Computed values

formula & theory & remark & reaction energy (each species adsorbed separately) [eV] \\
\hline
Cl-transfer step from adsorbed RuCl(CO)2 to the Ru(0001) surface, RuCl(CO)2* → Ru(CO)2* + Cl* & RPBE//rev-vdW-DF2 & this method puts whole depositions too far uphill & -0.14 \\
reaction Si(CH3)(N(CH3)2)* → SiN(CH3)2* + CH3* on Mo(110) & rev-vdW-DF2 & not checked against measurements & -0.23 \\